According to DFT-r2SCAN, a (101)-oriented film of BaCo2Si2 (thickness ≈ 11 Å, indices referred to the ordered cell, As substituted for the outermost Si) has a DOS near EF (about ±0.2 eV) of 0.321 states/eV per atom, a spin polarisation near the Fermi level of -24.27 % and a largest single-site spin moment (m_max) of 1.198 Bohr magnetons.
According to vdW-DF3-opt1, the (100) surface plane of Sc2Se (Pnma, orthorhombic) (7.2 Å thick film) has a DOS near EF (about ±0.2 eV) of 1.171 states/eV per atom.
At the DFT-HSE06 level, the (11-20) surface plane of Hf4AuGeN2 (P-6m2, hexagonal) (4.8 Å thick film) shows a DOS near EF (about ±0.2 eV) of 0.461 states/eV per atom.
According to DFT (LDA), RbCuFCl2 (I4/mcm, tetragonal) has a DOS near EF (about ±0.2 eV) of 0.203 states/eV per atom.